First-principles data

According to r2SCAN, the potassium indium ruthenium hydride KInRuH6 (P312) has a shear modulus (Hill average) of 15.37 GPa, a Young's modulus (Hill average) of 41.05 GPa, an elastic constant C11 of 108.7 GPa, an elastic constant C12 of 53.77 GPa and an elastic constant C13 of 12.06 GPa.
At the WC level, ZnCd2HgS4 (P-42m) shows a shear modulus (Hill average) of 19.98 GPa, a Young's modulus (Hill average) of 54.41 GPa, a highest zone-centre vibration of the computed cell of 297.8 cm⁻¹, an energy of mixing from Cd3HgS4 and Zn3HgS4 in the P-43m structure of 3.781 meV/atom, a Poisson's ratio (Hill average) of 0.362 and a longitudinal speed of sound in a polycrystal of 4.099 km/s.